Computed values

Compound	Space group	Case	Method	Remark	Result	experiment
ZrNiH3	Cmcm	(010) surface, no spin	r2SCAN meta-GGA	-	surface energy 1.27 J/m²	-
SnAs₂F₁₂	P2₁3	-	r2SCAN meta-GGA	-	formation energy -2.31 eV per atom	-
BiK₃S₃(301)	P2₁3	-	r2SCAN meta-GGA	-	surface energy 0.31 J/m²	-
CdP₂H	P2₁/c	-	DD-r2SCANH with spin-orbit coupling	-	calculated band gap 1.77 eV	-
Ga₃KGe	I4mm	-	r2SCAN+rVV10	-	formation energy -0.20 eV per atom	-
WAlO₄	C2/m	-	HSE06 hybrid DFT	-	calculated least direct gap 2.39 eV; calculated band gap with spin-orbit coupling 2.32 eV; density 7.73 g/cm³; energy above competing phases -12 meV/atom	density 7.69 g/cm³ (single crystal)
InTa₃₅TiSi₁₇C₁₈	P3m1	-	r2SCAN meta-GGA	-	density 12.02 g/cm³; energy above competing phases 88 meV/atom; cohesive energy 7.53 eV/atom; states at Fermi level 0.29 per eV per atom	-
GaCH₃Te	P3m1	-	r2SCAN+rVV10	-	density 3.72 g/cm³; energy above competing phases 63 meV/atom; cohesive energy 3.60 eV/atom	-
Sc2GaAlO6	P21/c	interstitial F	the study of a defect (r2SCAN, against HSE06's band edges)	-	defect's formation energy in mid-gap, under the growth that favours it 3.85 eV; mid-gap cost of interstitial F from its element 0.71 eV	-
Pd₅Ni(103)	P4/mmm	-	r2SCAN meta-GGA	-	surface energy 1.56 J/m²	-
Mg₂Gd₂CaSi₃O₁₂	I4₁/acd	-	HSE06 hybrid DFT	-	calculated least direct gap 5.57 eV	-
Bi₄Ni₂MgY₃(011̄2)	R3m	spin-unpolarized	r2SCAN+rVV10	-	surface energy 1.14 J/m²	-
Er2RhSi3	C2221	(110) surface	r2SCAN+rVV10	-	work function 4.16 eV	-
InZn₈Na₆RbF₂₄	R3	-	derived from HSE06, and from the study of self-trapping (r2SCAN+rVV10, with the carrier's self-interaction removed), with any spin-orbit correction	-	calculated band gap, with any spin-orbit shift, less the depth of the self-trapped hole's level 1.25 eV	-
Al₂Ni₃Si₃(201)	P4/nmm	spin-unpolarized	r2SCAN meta-GGA	-	work function 4.83 eV	-
Ni16Si7PoO32	Cm	-	r2SCAN+U	-	density 5.63 g/cm³; energy above competing phases 65 meV/atom	-
Zn3IO6	R3	-	r2SCAN meta-GGA	-	energy above competing phases 57 meV/atom	-
Ga₂Pd₄RhGe	Pbam	-	RPBE	−0.22 eV on another face	adsorption energy of H by RPBE -0.43 eV	-
NbZr₂N₃	I4/mmm	neutral vacancy on the nitrogen sublattice, in the nitrogen-rich limit	r2SCAN meta-GGA	-	formation energy 1.47 eV	-
yellow-phase SnRbI₃	Pnma	-	DD-r2SCANH with spin-orbit coupling	-	excess of the least direct gap over the band gap by DD-r2SCANH 0.00 eV	-
Zn₂Ba₄O	P4/mmm	-	r2SCAN meta-GGA	-	bulk modulus 27 GPa	-
Hf₆BaRbN₉	P312	-	r2SCAN meta-GGA	-	magnetic moment 0.00 μB per atom	-
CdS	P4/nmm	-	HSE06 hybrid DFT	-	calculated band gap 2.03 eV	CdS (wurtzite, zincblende): band gap 2.42 eV (300 K, direct)
MoWSe₃S	P6̄m2	-	HSE06 hybrid DFT	-	formation energy -0.75 eV per atom	-
PdCaTe	F4̄3m	-	HSE06 hybrid DFT	-	calculated band gap 0.87 eV	-
TiHf₃Si₄O₁₆	P4̄m2	hydrogen at an interstitial site	derived from HSE06, and from the study of a defect (r2SCAN, against HSE06's band edges, with one trapped carrier's self-interaction removed), and from the study of a defect (r2SCAN, against HSE06's band edges)	-	formation energy of H⁺ at hydrogen's donor level 1.15 eV	-
Al₁₆Zn₈Li₁₆Se₃₇S₂	P1	-	HSE06 hybrid DFT	-	calculated least direct gap 3.18 eV; calculated band gap with spin-orbit coupling 3.14 eV	-
TlIn₂B₃O₉	C2/c	-	r2SCAN meta-GGA	-	electronic permittivity by r2SCAN 3.73	-
Nb₈Hf₈CsSi₁₆Sb₉Te₇	P4mm	-	r2SCAN+rVV10	-	magnetic moment 0.00 μB per atom	-
Mo₂TaO₆	P4₂/mnm	-	HSE06 hybrid DFT	-	calculated least direct gap 1.17 eV	-
TaGaSr₂O₆(211)	I4/m	-	r2SCAN meta-GGA	may be polar	surface energy 1.89 J/m²	-
HfTi3N4	Cmmm	-	r2SCAN meta-GGA	100% if the elements aren't told apart	share of the equilibrium shape on its main form of face 67 %	-